HfZrPt2Pd4 in P4/mmm by PBEsol -> formation energy -0.95 eV per atom